Formula	Space group	Case	Method	Result
LiNbO3-type MgTiO₃	R3c, #161	-0.5% [0001] uniaxial strain	SCAN	energy relative to the unstrained cell 0.218 meV/atom; uniaxial stress, positive in tension -1.280 GPa
MgZn₂In₂Se₆	P1, #1	biaxially strained by +2% in the (100) plane	r2SCAN	energy relative to the unstrained cell 4.558 meV/atom; mean in-plane stress, positive in tension 1.355 GPa
chalcopyrite ZnGeAs₂	I-42d, #122	biaxially strained by +2.4% in the (001) plane	PBEsol	energy relative to the unstrained cell 7.963 meV/atom; mean in-plane stress, positive in tension 2.297 GPa
Cd₅Se₃Te₂	Imm2, #44	biaxially strained by -1.6% in the (010) plane	r2SCAN	energy relative to the unstrained cell 3.538 meV/atom; mean in-plane stress, positive in tension -1.132 GPa